[HSE06-D3//r²SCAN+rVV10] GaCl3 adsorbed on OH-terminated amorphous InGaZnO4 (6.9 OH nm⁻²), 0.86 intact molecules per nm² (remark: not checked against measurements; one small patch, and a learned potential made the glass; counts from the monomer, though the vapour can be largely dimers; the surface is metastable, as it has a lower form; at best metastable, as a reacted form is lower in r2SCAN+rVV10): adsorption energy (negative if bound) = -2.27 eV
[ωB97M(2)//PBE0-D3(BJ)] gas-phase reaction Co(CO)2(NO)(thf) → Co(CO)2(NO) + THF, thf: tetrahydrofuran (remark: this method missed its lab check): bond dissociation enthalpy at 298 K = 88.5 kJ/mol
[rev-vdW-DF2//r²SCAN+rVV10] clean (0001) surface of ruthenium, reaction [C5H7O2]* + Ru(C6H6)(chd) → [C5H7O2]Ru(C6H6)* + chd (Ru(C6H6)(chd) = (benzene)(1,3-cyclohexadiene)ruthenium) at a full inhibitor layer of acetylacetone (enol) (bound by Hacac → C5H7O2* + ½ H2; 2.5 per nm²), supercell area of 1.57 nm² (remark: not checked against measurements): reaction energy (from the separated reactants to the separated products) = 1.99 eV
[HSE06 on r²SCAN geometries] amorphous In-Ga-Zn-O (In:Ga:Zn = 4:2:3), Zn atom (bonded to 4 O at 1.94 to 2.14 Å), sample 4, generated by quenching, no defect introduced (remark: such values missed their lab check; a learned potential made the glass): quadrupole coupling C_Q of ⁶⁷Zn = 25.0 MHz
[HSE06 on r²SCAN geometries] a-Ga-Zn-O (cation ratio Ga:Zn = 1:5), Zn atom (neighbours O at 1.96, 2.03 and 2.06 Å; nearest metal Zn at 2.55 Å; 4.14 Å from the defect) at an O vacancy holding one H (charge 0; as H on metal; the missing O was bonded to 1 Ga and 2 Zn; nearest metals Ga at 1.6 Å, Zn at 2.1 Å, Zn at 2.9 Å, Zn at 3.1 Å and Zn at 3.5 Å) (remark: not checked against measurements; a learned potential made the glass; the isotropic part lacks core polarization; this form is never the stable one in HSE06): isotropic ⁶⁷Zn hyperfine coupling = 273 MHz, principal ⁶⁷Zn hyperfine value (smallest in size) = 261 MHz, principal ⁶⁷Zn hyperfine value (middle in size) = 264 MHz, principal ⁶⁷Zn hyperfine value (largest in size) = 295 MHz
[r²SCAN+rVV10] Si(100)-2×1 with the dangling bond of every dimer atom saturated by one F, etch step F2(g) → F (on a further Si) + F (on the site's neighbour Si and a further Si), with the surface's Si-Si parted (the first reaction of F2 near the C-Si back bond of (*Si)2CF2; once the site has reacted with 1 F2; C in place of the reacting Si atom), in-plane cell area of 1.18 nm² (remark: this method missed its lab check on barriers; another bond may react more easily; no saddle was found): activation barrier (from the start of the path) = 0.00 eV
[RPBE] carbon (space group Fd-3m, no. 227), uniaxial tension along [100] superimposed on a constant hydrostatic pressure of 4 GPa, other stress components relaxed, stress and strain relative to the hydrostatic state (remark: past the first instability in r2SCAN): true tensile stress (at 32.5% tensile strain) = 200.5 GPa, true tensile stress (at 35% tensile strain) = 203.5 GPa, true tensile stress (at 37.5% tensile strain) = 204.5 GPa, true tensile stress (at 40% tensile strain) = 202.5 GPa, true tensile stress (at 42.5% tensile strain) = 199.2 GPa
[B2GP-PLYP-D3(BJ)//ωB97X-D3(BJ)] gaseous In(allyl)3, name: tris(allyl)indium (remark: not checked against measurements): vertical ionization energy = 7.69 eV, adiabatic ionization energy = 6.99 eV, vertical electron affinity = 0.11 eV, adiabatic electron affinity = 0.97 eV, anion vertical detachment energy = 1.47 eV